1. amorphous indium gallium oxide with an atomic In:Ga ratio of 2:1, O atom (neighbours Ga at 1.85 Å (which has 4 O), In at 2.08 Å (5 O), In at 2.31 Å (5 O); 2.19 Å from the defect) at an O vacancy (charge +2; the missing O was bonded to 2 In and 2 Ga; nearest metals In at 2.1 Å, Ga at 2.2 Å, In at 2.2 Å, Ga at 2.5 Å and Ga at 3.7 Å): r²SCAN ΔSCF (remark: not checked against measurements; a learned potential made the glass; without the cell's charged background, about 0.2 eV higher per unit of positive charge) O 1s chemical shift in binding energy, referenced to the average of all O sites in the defect-free film 0.49 eV
2. the aqueous cleavage of the Al-N bond of AlF2(H2O)-NHAl(OH)2(H2O) (a cluster model of AlN) by F⁻, 3 further explicit waters, etchant at 1 mol/L, a path on which the metal first binds the new group: ωB97M-V/C-PCM//B3LYP-D4 (remark: this method missed its lab check; the metal has fewer neighbors than in many solids, so may react far more easily than its film; the metal may hold too few waters; ωB97M-V's barriers on metals are below measured ones; forms with a further bridge, which can be much lower, were left out) free energy of activation ΔG_act (25 °C, max. rise from reactants or any prior minimum) 47.6 kJ mol⁻¹, log10 of the Eyring rate constant per bond (s⁻¹) at 25 °C and 1 M etchant 4.4
3. bare wurtzite ZnO(10-10) surface, I atom (bonded to 2 Zn of the surface) of reacted SiH2I2 (split into H2ISi (on O and Zn) and I (on Zn)), coverage 0.75 per nm²: r²SCAN+rVV10 (remark: other products may be lower) minimum I–Zn bond distance to the substrate 2.59 angstrom, longest I–Zn(surf) bond length 2.82 angstrom, height z (z = 0 at the top heavy atom of the adsorbate-free surface) 2.2 angstrom
4. amorphous indium gallium oxide with an atomic In:Ga ratio of 1:5, O atom (bonded to 3 Ga; 2.58 Å from the defect) at interstitial H (charge -1; as H on metal; nearest metals In at 1.8 Å, Ga at 2.5 Å, Ga at 2.7 Å, Ga at 2.9 Å and Ga at 3.0 Å): r2SCAN (remark: not checked against measurements; a learned potential made the glass; usually not the lowest form at this charge; without the cell's charged background, about 0.2 eV higher per unit of positive charge; with the core hole its sign may differ) O 1s XPS binding energy shift (initial-state approximation) referenced to the mean of all O sites in the defect-free film 0.66 eV, initial-state O 1s core-level shift (CLS) from the same atom's binding energy in the pristine structure 0.04 eV
5. amorphous indium gallium oxide with an atomic In:Ga ratio of 1:2, Ga atom (bonded to 5 O; 3.90 Å from the defect) at an O vacancy (charge 0; the missing O was bonded to 2 In and 1 Ga; nearest metals Ga at 1.6 Å, In at 1.7 Å, In at 2.7 Å, In at 2.9 Å and Ga at 3.4 Å): LAK on r²SCAN geometries (remark: such values missed their lab check; a learned potential made the glass) gallium-71 quadrupolar coupling C_Q 19.3 MHz
6. a free-standing (-111) film of 6 cation layers cut from monoclinic (P21/c) ZrO2, with 2 H2O taken up on each face, doped with 2 N for O and 1 O vacancy per 44 Å² cell, dopants in the second cation layer: PBEsol on r²SCAN+rVV10 geometries (remark: not checked against measurements; sensitive to the arrangement of H) change in the vacuum level difference across the slab relative to the undoped slab (surface closer to the dopants minus surface farther away) 0.21 eV
7. cubic boron arsenide, H in an interstitial position, net spin 0 μB at charge +1 and 1 μB at charge 0: r2SCAN (remark: this method missed its lab check) charge-state transition level (+/0) referenced to the VBM 0.34 eV, charge-state transition level (+/0) under the CBM 1.04 eV
8. bare TiN(100), Al atom (in C4H10Al; bonded to 2 C, and to N and Ti of the surface) of the adsorbed product of the step AlEt3 → AlEt2* + Et*, coverage 0.86 per nm²: r²SCAN on r²SCAN+rVV10 geometries (remark: the product may have lower forms) ground-state q_Bader(Al) 1.84 e, QTAIM charge of Al in the presence of the core hole, including the hole's charge 1.43 e, Bader electrons gained by the adsorbate upon core-hole creation (overestimates the charge transfer) 1.08
9. ZB gallium arsenide, N substituting for As next to O substituting for As, charge 0, spin 1/2, about Cs symmetry, nucleus: O with 3 Ga at 1.99 to 2.00 Å, part of the defect, 3.26 Å from the atom with the most spin: HSE06 (remark: this charge is never the stable one) integrated p spin density inside the atomic PAW sphere 0.020 electrons
10. alpha-quartz silica, Sn substituting for Si next to H in an interstitial position, in its lowest form at each charge: r2SCAN (remark: the supercell may bias an open shell's anisotropy; not checked against measurements) P_min (q = 0), lowest principal value of the elastic dipole tensor Pij (P > 0 for expansion) 4.3 eV, intermediate eigenvalue of the elastic dipole tensor in charge state 0 (positive for lattice expansion) 5.8 eV, highest principal component of the elastic dipole tensor, P_max (charge state 0, positive for expansion of the host) 11.2 eV
11. pseudomorphic Ru on bare c-TaN(100): r²SCAN+rVV10 (remark: this method missed its lab check on wetting; depends on the slab's thickness, as the crystal is unstable; includes a change of the substrate itself; a soft, vacancy-free slab, unlike the real crystal) formation energy per atom of monolayer 2 relative to the unstrained bulk metal 0.60 eV
12. 3C-silicon carbide (space group F-43m, cubic), Zn in an interstitial position, charge +2: r²SCAN + T-matrix (remark: not checked against measurements; the defect's scattering is probably a little low; a charged defect's resonance can depend on the cell's size) frequency of the lowest phonon-scattering resonance, sharp or broad, determined from scattering phase shifts 5.3 THz
13. zinc-blende indium phosphide, Os substituting for In, in its lowest form at each charge: DD-r²SCAN relaxation volume of the defect with charge 0 -16.3 Å³, lowest (most negative or least positive) strain derivative of the formation energy among defect orientations, (001) biaxial tension, q = 0 32 meV/%, (dE_f/dε_∥)_max over orientations, (001) biaxial strain, tension positive, q = 0 82 meV/%, strain sensitivity of the defect formation energy under [110] uniaxial tensile stress, signed minimum over orientations (q = 0) -11 meV/%, maximum ∂E_form/∂ε over orientations, uniaxial tension along [110] with lateral relaxation, charge state 0 43 meV/%
14. MgZn7Se8 (space group F-43m), In on Zn's site, an ordered alloy, on the 4b site with 4 Se neighbours at a mean 2.47 Å: HSE06 + a hydrogenic model with r²SCAN's band mass (remark: the host's gap may be too narrow; this method missed its lab check) charge-state transition level (+/0) referenced to the VBM 2.47 eV, charge-state transition level (+/0) under the CBM 0.02 eV
15. bare Ir(111), band of the symmetric Ir-O stretch of O bonded to three Ir (one mode per cell) at the reacting site after the step OH* → O* + H* (earlier: OH is adsorbed alone), 1.0 nm² cell: r²SCAN+rVV10 (remark: the product may have lower forms) mean length of the bonds involved in the stretch 2.042 angstrom, Cartesian force constant of the bonded pair projected onto the bond axis 8.2 eV/Å²
16. cubic platinum dialuminide (space group Fm-3m, cubic), suspended (100)-oriented film, 1.08 nm in thickness,, 7 atomic layers, both faces Al-terminated: RPBE on rescaled r²SCAN geometries electronic density of states at the Fermi energy, N(EF) 0.522 states/(eV atom)
17. oxygen vacancy near the interface between Al2O3 and In-terminated InAs(001), 1.8 Å into the amorphous Al2O3 from interface 2, the lower cation-terminated (001) face of InAs against Al2O3, at a site bonded to 3 Al: TASK (remark: one site in one model; one charge is only metastable; the defect moves or rebonds away from this site; not converged with the cell's size; a lower structure may be missing; the same calculation in HSE06 missed its lab check) Et − Ev (+2/0), InAs 2.51 eV
18. cubic rhodium aluminide (space group Pm-3m, cubic), one I atom captured by the Rh monovacancy, I next to 8 Al and 6 Rh, including the vacancy's formation, I taken from I2 gas, removed Rh referred to the pure element: PBEsol on rescaled r²SCAN geometries (remark: not checked against measurements) solution energy E_sol excluding zero-point energy 7.00 eV, heat of solution with the ZPE correction calculated in r2SCAN 7.02 eV
19. cleavage of the Si–O bond by HF in water for the Si(OH)2F-OSi(OH)3 cluster model of SiO2, 2 further explicit waters, etchant at 1 mol/L, associative path: ωB97M-V/SMD//B3LYP-D4 (remark: this method missed its lab check) complexation free energy at 25 °C (reactant complex minus separated reactants) 16.7 kJ mol⁻¹, G(TS1) − G(separated reactants) for Si–F bond formation with H transfer at 25 °C 42.1 kJ mol⁻¹, G(first intermediate, adduct) − G(separated reactants) at 25 °C 28.8 kJ mol⁻¹, relative Gibbs energy of TS2 (hydrogen transfer, 25 °C, separated reactants as zero) 38.6 kJ mol⁻¹, relative Gibbs energy of the adduct INT2 (25 °C, separated reactants as zero) 31.4 kJ mol⁻¹, G_rel of the 3rd TS (Si-O bond-breaking step, T = 25 °C, zero at isolated reactants) 36.5 kJ mol⁻¹
20. o-hafnium oxide (space group Pca21, orthorhombic), F substituting for O next to Y substituting for Hf, charge -1, spin 1/2, on the O site with 3 Hf at a mean 2.10 Å, about C1 symmetry, nucleus: Y with 7 O at 2.14 to 2.91 Å and 1 F at 2.36 Å, part of the defect, 3.88 Å from the atom with the most spin: HSE06 (remark: this charge is never the stable one; the electron may be partly the host's own) Voronoi spin population of the atom 0.002 electrons, integrated p spin density inside the atomic PAW sphere 0.001 electrons, d-projected spin magnetization within the atom's PAW sphere 0.002 electrons
21. an O vacancy near the interface of SiO2 on Si(001), 3.1 Å into the amorphous SiO2 from interface 2, at a site bonded to 2 Si: HSE06 (remark: one site in one model; one charge is only metastable; its rebonding leaves an atom further out short of a bond; the defect moves or rebonds away from this site; this method missed its lab check; includes rebonding) configuration-coordinate difference ΔQ between the 0 and -2 charge states 12.5 amu^½ Å
22. gas-phase reaction of PtCl2(CO) with PH3 giving the oxidative-addition product PtH(PH2)Cl2(CO): transition-state theory with Eckart tunneling on PW6B95-D3(BJ)//ωB97X-D3(BJ) (remark: the same calculation in ωB97M-V missed its lab check on rates; in ωB97M-V at 300 °C it's limited by collisions, so only an upper bound; overstated, as the saddle lies below the reactants; may be far slower at low pressure; the pair may be trapped as a complex) decadic logarithm of the reaction rate constant in cm³ per molecule per second at 100 °C in the high-pressure limit -9.4, decadic logarithm of the reaction rate constant in cm³ per molecule per second at 200 °C in the high-pressure limit -9.3, decadic logarithm of the reaction rate constant in cm³ per molecule per second at 300 °C in the high-pressure limit -9.3, decadic logarithm of the reaction rate constant in cm³ per molecule per second at 400 °C in the high-pressure limit -9.3
23. Ga at an Ti site in a-Ti38B25N37, mean over sites: PBEsol on r²SCAN geometries (remark: not checked against measurements; a learned potential made the glass; some hops end in hardly any well; sites were chosen for an easy hop of the host's atom) jump barrier into an adjacent titanium vacancy 0.51 eV, vacancy-assisted diffusion activation energy measured from the Ti self-diffusion value (difference of migration barriers, less the binding to the vacancy) -0.80 eV
24. β-Si3N4(0001) with respective NH2 and NH surface densities of 6.0 and 6.0 nm⁻², reaction N-H* + N-Ta(NMe2)4* → (N)2Ta(NMe2)3* + HNMe2 (later ligand exchange; following N-H* + Ta(NMe2)5 → N-Ta(NMe2)4* + HNMe2; the grafted Ta is bonded to one NH of the surface), 1.50 nm² cell: r²SCAN+rVV10 (remark: this method missed its lab check on barriers; may be largely strain) energy barrier 1.44 eV, reverse barrier from the adsorbed products 0.77 eV